DFT results

With optB88-vdW, we obtain for a two-dimensional (2D) nanosheet of 2H-tungsten telluride (1-layer slab) an ionization energy of 4.85 eV. With r²SCAN+D3(BJ)+SOC, we obtain for an ordered Sn<sub>2.5</sub>Ge<sub>0.5</sub>C<sub>2</sub>(11-20) slab [R3m, No. 160] (thickness t = 3.7 Å) an ionization energy of 5.04 eV. With r²SCAN+D3(BJ), we obtain for the (100) surface of LiBeAs [P4/nmm] (7.5 Å film) an ionization energy of 4.31 eV. With HSE06@PBE, we obtain for a silver diphosphide(001) slab [P2<sub>1</sub>/c, No. 14] (thickness t = 18.1 Å) an ionization energy of 5.51 eV. With DFT (PBEsol), we obtain for a B1 cesium chloride(001) slab (thickness t = 10.4 Å) an ionization energy of 5.83 eV. Experimentally, CsCl (Pm-3m) has an ionisation energy of 7.71 eV (photoelectric threshold). Calculations on a rocksalt thallium(I) bromide(001) slab [Fm-3m, No. 225] (thickness t = 13.5 Å) with PBE+rVV10L yield an ionization energy of 5.45 eV. With DFT-LDA, we obtain for a (010) film of SiO2 (about 9 Å thick) an ionization energy of 6.93 eV. With DFT (PBEsol), we obtain for a w-boron nitride(10-10) slab [P6<sub>3</sub>mc, No. 186] (thickness t = 13.2 Å) an ionization energy of 6.48 eV. Calculations on an ordered Si<sub>0.5</sub>Ge<sub>0.25</sub>Sn<sub>0.25</sub>(11-20) slab [P3m1, No. 156] (H-terminated 8.2 Å slab) with DFT (PBE) yield an ionization energy of 4.67 eV. Calculations on CsTlI₂ (101̄0) [P3̄m1, #164] (9.0 Å slab) with HSE06@PBE yield an ionization energy of 6.05 eV. Calculations on an ordered Ge<sub>0.5</sub>Si<sub>0.5</sub>O<sub>2</sub>(010) slab [Cmmm, No. 65] (thickness t = 6.1 Å) with PBE+D3(BJ) yield an ionization energy of 7.96 eV. With DFT (PBEsol), we obtain for the (110) surface of galena (lead(II) sulfide) [Fm-3m, No. 225] (thickness t = 4.2 Å) an ionization energy of 4.84 eV. Experiment gives PbS (Fm-3m) an ionisation energy of 5 eV (photoemission threshold). Calculations on a two-dimensional (2D) nanosheet of ordered Sb<sub>2</sub>S<sub>0.5</sub>Se<sub>1.5</sub>Te [Cm, No. 8] (1-layer slab) with DFT-LDA (remark: doubtful) yield an ionization energy of 5.72 eV. Calculations on a WZ gallium(III) arsenide(11-20) slab (thickness t = 6.0 Å) with WC yield an ionization energy of 5.30 eV. In experiments on GaAs (F-43m), the ionisation energy is 5.5 eV (photoemission threshold). With HSE06@PBE, we obtain for a BAl<sub>2</sub>As<sub>2</sub>Sb(100) slab [Imm2, No. 44] (thickness t = 7.8 Å) an ionization energy of 5.60 eV. Calculations on the (0001) surface of corundum-type In2O3 [R-3c] (7.3 Å film) with DFT (PBEsol) yield an ionization energy of 6.77 eV. Measurements on In2O3 (Ia-3) find an ionisation energy of 8.15 eV. With HSE06@PBE, we obtain for a two-dimensional (2D) nanosheet of arsenic selenide [P2<sub>1</sub>/c, No. 14] (1-layer slab) an ionization energy of 5.70 eV. With DFT (PBE), we obtain for a two-dimensional (2D) nanosheet of tungsten disulphide an ionization energy of 5.71 eV. With DFT (PBE), we obtain for a γ-alane(010) slab (thickness t = 11.0 Å) an ionization energy of 6.27 eV. Calculations on an ordered HgS<sub>0.5</sub>Se<sub>0.5</sub>(11-20) slab [P3m1, No. 156] (thickness t = 6.5 Å) with DFT (PBE) yield an ionization energy of 5.73 eV. Calculations on a two-dimensional (2D) nanosheet of rhombohedral chromium(III) bromide (2 layers thick) with HSE06 hybrid DFT yield an ionization energy of 7.46 eV. With HSE06 hybrid DFT, we obtain for a diamond-cubic germanium(111) slab (H-terminated 16.6 Å slab) an ionization energy of 4.74 eV. With DFT (PBEsol), we obtain for an ordered In<sub>0.8</sub>Ga<sub>0.2</sub>P<sub>0.2</sub>As<sub>0.8</sub>(11-20) slab [R3m, No. 160] (thickness t = 8.4 Å) an ionization energy of 5.01 eV. With optB88-vdW, we obtain for the (11-20) surface of akimotoite (MgSiO3) [R-3] (9.4 Å film) an ionization energy of 7.16 eV.